First-principles data

formula, space group, case, method, result
BeO, P42/mnm, "neutral vacancy on the O sublattice, 32-atom supercell", r²SCAN, average outward displacement of the defect's nearest neighbors -0.044 Å; largest displacement of a host atom 0.059 Å
La2NiS4, I4/mmm, "(100) face, 4.7 Å thick layer", GGA-PBE, DOS within ~0.2 eV of EF 0.654 states/eV per atom; electron spin polarization in an energy window around EF -31.82 %; largest atomic spin magnetic moment 0.310 μ_B
Pb2Cd2SSe3, Pm, -, GGA-PBE, formation enthalpy -0.51 eV per atom
ordered Sn0.25Si0.75C, P3m1, "neutral vacancy on the Sn sublattice, -1.5% biaxial strain in the (0001) plane of the ordered structure, 32-atom supercell, referenced to the pure elements", PET-OMat-S+D3(BJ) (machine-learned potential), defect formation enthalpy ΔHf 3.75 eV